Computed values

Na2TlAgCl6 (R3) by r2SCAN+rVV10 → energy offset between the first and second valence bands 0.00 eV
Sr3Al2P4 (No. 15) by r²SCAN → energy offset between the first and second valence bands 0.33 eV
CsNa2GaF6 (No. 146) by r²SCAN → energy offset between the first and second valence bands 0.00 eV
Rb3Tl2I5 (No. 12) by r2SCAN+rVV10 → energy offset between the first and second valence bands 0.20 eV
Pb4As2S6ICl (No. 31) by r2SCAN+rVV10 → energy offset between the first and second valence bands 0.13 eV
BaV2TeO8 (No. 12) by r²SCAN → energy offset between the first and second valence bands 1.60 eV
C12H12Cl2N2O4S (No. 2) by r2SCAN+rVV10 → energy offset between the first and second valence bands 0.00 eV
C28H26N4O6 (No. 2) by r2SCAN+rVV10 → energy offset between the first and second valence bands 0.02 eV